DFT results

Compound; Space group; System; Theory; Result
Mo3WNb2; Cmm2, orthorhombic; -1% (001) biaxial strain; LDA; density of electronic states g(E) within roughly 0.2 eV on either side of the Fermi level 0.517 states/eV per atom
MgSnS2; P4mm, tetragonal; -; vdW-DF-cx; formation enthalpy -0.8 eV/atom